Calculated properties

| compound | space group | system | theory | remark | result |
|---|---|---|---|---|---|
| gallium nitride GaN | - | indium at the gallium position next to a nitrogen vacancy (InGa–VN), charge +3, atom: In with 3 N at 2.05 to 2.07 Å, part of the defect | r2SCAN ΔSCF | such values missed their lab check, which had only other elements; less sure, as charge may have moved towards the hole | In 3d core-level binding energy shift relative to substitutional In on the Ga site in charge state 0 1.93 eV; final-state contribution to the In 3d core-level shift relative to In on the Ga site in charge state 0 -0.20 eV |
| neutral aqueous hydrolysis of Si(SiH3)3-H (a molecular model of silicon) at the Si–H bond | - | in neat water with 6 additional explicit waters, direct route without adduct formation | ωB97M-V/SMD//B3LYP-D4 | this method missed its lab check | activation free energy at 25 °C (largest rise from the reactants or any earlier minimum) 141.6 kJ/mol; log10 of the Eyring rate constant per bond (s⁻¹) in pure water at 25 °C -12.0 |
| bare Ir(111) | - | ordered monolayer of the carboxylic acid C11H5F17O2 (R-COOH → RCOO* + ½ H2, R = 1H,1H,2H,2H-perfluorodecyl), 2.62 molecules per nm², 1 per cell | r2SCAN+rVV10 on rev-vdW-DF2 geometries | not checked against measurements | work function of the surface without the monolayer 5.65 eV |
| Si(110), with one H on each top Si atom, then modified (added H: 6.4 per nm²) | - | recoil ejection of H from the surface, kick along the outward normal to the H atom, which has 1 H-Si bond to the surface and is outermost, 1.25 nm² cell at 0 K | DFT (r2SCAN) | this method missed its lab check on differences between elements' cohesive energies | rigid dissociation energy for loss of neutral H (no atoms relaxed) 3.82 eV |
| bare Pt(111) slab | - | O atom (bonded to C; O-C 1.14 Å; one of 3 alike) of intact adsorbed Mo(CO)6, surface coverage 0.94 nm⁻² | r2SCAN ΔSCF on r2SCAN+rVV10 geometries | its lab check passed, but had no case like this; at best metastable, as a reacted form is lower; a charge-transfer final state, so the main line may lie higher | O 1s core-level binding energy relative to E_F (calibrated against one experimental peak) 532.35 eV |
| amorphous Al2O3 on amorphous InGaZnO4 | - | O atom (bonded to 2 Zn at 1.97 to 2.05 Å and 2 In at 2.15 to 2.30 Å; 2.7 Å from the defect's centre; 6.9 Å into the amorphous InGaZnO4 from the interface) at an O vacancy with added F (charge +1; 6.0 Å into the amorphous InGaZnO4 from the interface) in a stack | PBEsol ΔSCF on HSE06 geometries | atoms' shifts narrowly missed their lab check; one small model of the interface; includes a wider rearrangement of the stack | O 1s XPS peak shift toward higher binding energy from the average position inside the amorphous InGaZnO4 before the defect is introduced 0.16 eV; O 1s ΔBE (initial-state part, ref. mean BE inside a-InGaZnO4 without the defect) 0.28 eV; final-state contribution to the O 1s core-level shift relative to the mean line inside defect-free amorphous InGaZnO4 -0.12 eV |
| elementary step CH3* → CH2* + H* on the Al/Cu-terminated η2-CuAl(001) surface, with cell axes ordered b < c < a | - | - | harmonic transition-state theory on r2SCAN+rVV10//rev-vdW-DF2 | the same calculation in rev-vdW-DF2 missed its lab check on barriers | log10 of the forward rate constant in s⁻¹ at 200 °C -6.4; log10 of the forward rate constant in s⁻¹ at 300 °C -3.1; log10 of the forward rate constant in s⁻¹ at 400 °C -0.9; log10 of the site-normalized backward rate constant in s⁻¹ at unit coverages, 300 °C 2.5 |
| amorphous Al2O3 on amorphous SiO2 | - | Si atom (bonded to 1 H at 1.48 Å and 4 O at 1.70 to 1.78 Å; bonded to the added H; 4.1 Å into the amorphous SiO2 from the interface) at interstitial H (charge -1; 4.5 Å into the amorphous SiO2 from the interface) in a stack | HSE06 ΔSCF | atoms' shifts narrowly missed their lab check; one small model of the interface; the frozen core made Si's shifts 12% too large in test molecules | Si 2p XPS peak shift toward higher binding energy from the average position inside the amorphous SiO2 before the defect is introduced -2.45 eV |
| a shorted capacitor of polar (Pca21) Hf0.5Zr0.5O2 (001) between W(110) electrodes | - | 8 cation planes thick, ordered alloy, bcc W strained to fit the film, abrupt single-domain model, polarization counted from cubic fluorite, with Mg in place of all the outermost cations and 1 O removed for each outermost cation at its top interface, polarized away from the top interface, planes counted from the interface that the polarization points away from | r2SCAN+rVV10 | not checked against measurements; the film became distorted at an interface | DOS at the Fermi level in cation layer 1 0.014 per eV per cation; DOS at the Fermi level in cation layer 2 0.0046 per eV per cation; DOS at the Fermi level in cation layer 3 0.00045 per eV per cation; DOS at the Fermi level in cation layer 4 4.3e-05 per eV per cation; DOS at the Fermi level in cation layer 5 5.2e-05 per eV per cation; DOS at the Fermi level in cation layer 6 0.00065 per eV per cation |
| the aqueous cleavage of the Si-Si bond of Si(SiH3)(OH)2-SiH3 (a cluster model of silicon) by OH⁻ | - | 4 further explicit waters, etchant at 1 mol/L, associative path | ωB97M-V/SMD//B3LYP-D4 | this method missed its lab check; in ωB97M-V/SMD it lies below a neighboring minimum, so is no barrier from that side | ΔG(TS2, Si–Si cleavage) vs. separated reactants at 25 °C 8.7 kJ/mol |
| diamond(100)-(2×1), with one H on each dimer atom | - | etch step (*C)2(*CH)CH + I(g) → (*C)2(*CH)C• + HI(g) (I• taking H), 1.01 nm² cell | rev-vdW-DF2//r2SCAN+rVV10 | not checked against measurements; without the halogen atom's spin-orbit coupling | energy change of reaction, separated reactants to products after desorption 1.19 eV |
| a-InGaZnO (In:Ga:Zn = 1:3:2) | - | Ga atom (bonded to 4 O; 3.03 Å from the defect) at an O vacancy holding one H (charge +1; as H on metal; the missing O was bonded to 2 In, 1 Ga and 1 Zn; nearest metals In at 2.0 Å, Zn at 2.1 Å, In at 2.4 Å, Ga at 3.0 Å and Ga at 3.3 Å) | HSE06 on r2SCAN geometries | such values missed their lab check; a learned potential made the glass | quadrupole interaction constant C_Q of the ⁷¹Ga nucleus 44.3 MHz |
| amorphous In-Ga oxide (In:Ga = 3:1) | - | O atom (bonded to 3 In at 2.12 to 2.19 Å), defect-free, quenched sample 5 | r2SCAN with semicore states | such values missed their lab check; a learned potential made the glass | ¹⁷O quadrupolar coupling constant C_Q 3.04 MHz |
| bare (10-10)-oriented AlN surface | - | ordered monolayer of the phosphonic acid C12H24F3O3P (R-PO(OH)2 → RPO3H* + H*, R = 12,12,12-trifluorododecyl, H* on a surface anion), grafting density 3.24 molecules/nm², 1 per simulation cell | rev-vdW-DF2 | protons moved, so the layer isn't quite the equation's product | no. of gauche bonds in tails 0 per cell; number of adsorbate–surface bonds averaged over the molecules 2 per molecule; mean molecule–substrate oxygen–aluminum bond distance 1.75 Å |
| Hf | P63/mmc, No. 194 | cadmium diffusion by exchange with a vacancy, Hf-site substitutional–vacancy pair, vacancy also on the Hf site | optB86b-vdW on r2SCAN geometries | the same calculation in r2SCAN missed its lab check on differences between solutes | Q with thermal equilibrium vacancies 3.15 eV; extrinsic diffusion activation energy (fixed vacancy concentration) 0.83 eV |
| hafnium nitride HfN | Fm-3m, No. 225 | freestanding nanowire (growth direction [110], diameter 0.6 nm), 8-atom Hf4N4 repeat unit | RPBE on rescaled r2SCAN geometries | - | Fermi-level DOS per atom 0.275 states/(eV atom) |